Computed values

HfZr₂N₃ (I4/mmm) by PET-OMat-S (machine-learned potential) => formation energy -1.82 eV per atom
Cu₂MoRu (P4/mmm) by PBE => formation energy 0.31 eV per atom
SnSi₃ (P3m1) by r2SCAN => formation energy 0.16 eV per atom
Zr₂HfC₃ (P3̄m1) by r2SCAN => formation energy -1.09 eV per atom
NbMoN₂ (P6₃/mmc) by r2SCAN => formation energy -0.89 eV per atom
Mo₂AlN (P6₃/mmc) by PET-OMAD-S (machine-learned potential) => formation energy -0.33 eV per atom
ScGaN2 (R3m) by PET-OMat-S (machine-learned potential) => formation energy -1.02 eV per atom
LaRhGe₃ (I4mm) by PBE => formation energy -0.76 eV per atom
Ta₂Ag (P3̄m1) by RPBE (remark: doubtful: it includes the strain energy of another functional's geometry) => formation energy 0.43 eV per atom
rock-salt CaS by PET-OMat-S (machine-learned potential) => formation energy -2.16 eV per atom [lab value: formation enthalpy = -114.3 kcal/mol (298 K)]
Ag₂Sn (R3̄m) by r2SCAN => formation energy 0.12 eV per atom
CsCl-type MgPd by optB88-vdW => formation energy -0.72 eV per atom
TaZrC2 (P-4m2) by PBE => formation energy -0.25 eV per atom
γ-MoC (P6̄m2) by PBEsol => formation energy -0.23 eV per atom [lab value: formation enthalpy = -8.4 kJ/mol (simple hexagonal, 298 K)]
MgGeN₂ (R3̄m) by PBE => formation energy -0.33 eV per atom
Hf₂ZrC₃ (I4/mmm) by PBEsol => formation energy -1.00 eV per atom
HgS (P3121) by PET-OMAD-S (machine-learned potential) => formation energy -0.08 eV per atom [lab value: formation enthalpy = -0.299 eV/atom (red (cinnabar))]
Ti₂RuC (P6₃/mmc) by PBE (remark: doubtful: it includes the strain energy of another functional's geometry) => formation energy -0.62 eV per atom
YAg2B2C (I4/mmm) by PBEsol => formation energy -0.11 eV per atom
ZrMoC₂ (P6̄m2) by LDA (remark: doubtful: it includes the strain energy of another functional's geometry) => formation energy -0.50 eV per atom
Re₃Os (Pm3̄n) by PBEsol => formation energy 0.22 eV per atom
HfTaC₂ (P4/mmm) by PET-OMat-S (machine-learned potential) => formation energy -0.85 eV per atom
B2 PdCa by PBE => formation energy -0.65 eV per atom
TiVSiGe (Cmm2) by PBEsol => formation energy -0.41 eV per atom